* SrFe2OS2 (Pmmn), Ga substituting for Fe, 25% Ga: LAK (remark: not the ground state) density of states within about 0.4 eV of the Fermi level 0.280 states/eV per atom, spin polarisation near the Fermi level -99.99 %, net spin moment of the cell 11 μB, largest spin moment on one atom 3.507 μB